formula, symmetry, functional, remark, result
C20H17ClN2O4, P1, r2SCAN+rVV10, -, stiffness matrix element C44 5.4 GPa; stiffness matrix element C55 7.8 GPa; stiffness matrix element C66 7.3 GPa; stiffness matrix element C14 -2.1 GPa; stiffness matrix element C15 -3.4 GPa; stiffness matrix element C16 3.0 GPa
SrGe, Cmcm, DFT (r2SCAN), -, stiffness matrix element C11 89.6 GPa; stiffness matrix element C12 24.9 GPa; stiffness matrix element C13 21.2 GPa; stiffness matrix element C22 70.7 GPa; stiffness matrix element C23 13.6 GPa; stiffness matrix element C33 103 GPa
Zr2CO, C2/c, DFT (r2SCAN), -, stiffness matrix element C46 -7.2 GPa
Sc3In5, Cmmm, DFT (r2SCAN), -, stiffness matrix element C44 39.7 GPa; stiffness matrix element C55 41.6 GPa; stiffness matrix element C66 41.7 GPa
Ce(OH)2Cl, P21/m, r2SCAN+U, -, stiffness matrix element C46 1.4 GPa
Dy2Cu(SO4)2(TeO3)2, P-1, DFT (r2SCAN), -, stiffness matrix element C11 132 GPa; stiffness matrix element C12 26.4 GPa; stiffness matrix element C13 42.8 GPa; stiffness matrix element C22 111 GPa; stiffness matrix element C23 41.4 GPa; stiffness matrix element C33 90.5 GPa
La2PtO4, Cmce, DFT (r2SCAN), -, stiffness matrix element C11 184 GPa; stiffness matrix element C12 84.0 GPa; stiffness matrix element C13 84.2 GPa; stiffness matrix element C22 273 GPa; stiffness matrix element C23 123 GPa; stiffness matrix element C33 273 GPa
LaBiO4, I41/a, DFT (r2SCAN), elastically unstable, stiffness matrix element C16 -40.1 GPa
Zr2Rh2Ga3, C2/m, DFT (r2SCAN), -, stiffness matrix element C11 214 GPa; stiffness matrix element C12 112 GPa; stiffness matrix element C13 109 GPa; stiffness matrix element C22 259 GPa; stiffness matrix element C23 122 GPa; stiffness matrix element C33 227 GPa
Ti3Ir2Pt, Cmmm, DFT (r2SCAN), -, stiffness matrix element C44 92.7 GPa; stiffness matrix element C55 95.8 GPa; stiffness matrix element C66 119 GPa
Sc4ZrN5, Immm, DFT (r2SCAN), -, stiffness matrix element C44 177 GPa; stiffness matrix element C55 168 GPa; stiffness matrix element C66 177 GPa
aramayoite (Ag3BiSb2S6), -, DFT (r2SCAN), -, stiffness matrix element C24 4.3 GPa; stiffness matrix element C25 0.3 GPa; stiffness matrix element C26 -1.4 GPa; stiffness matrix element C34 1.2 GPa; stiffness matrix element C35 0.7 GPa; stiffness matrix element C36 -1.0 GPa
CaLa3Fe4O12, Pm, r2SCAN+U, -, stiffness matrix element C44 96.3 GPa; stiffness matrix element C55 79.3 GPa; stiffness matrix element C66 87.4 GPa; stiffness matrix element C15 -4.1 GPa; stiffness matrix element C25 10.9 GPa; stiffness matrix element C35 -3.9 GPa
Y6GeS5, C2/m, DFT (r2SCAN), -, stiffness matrix element C44 76.6 GPa; stiffness matrix element C55 76.6 GPa; stiffness matrix element C66 57.1 GPa; stiffness matrix element C15 -26.9 GPa; stiffness matrix element C25 26.3 GPa; stiffness matrix element C35 0.2 GPa
NbO, Pm-3m, DFT (r2SCAN), -, stiffness matrix element C11 565 GPa; stiffness matrix element C12 108 GPa; stiffness matrix element C44 123 GPa
Sc2VO5, C2, r2SCAN+U, -, stiffness matrix element C46 -2.9 GPa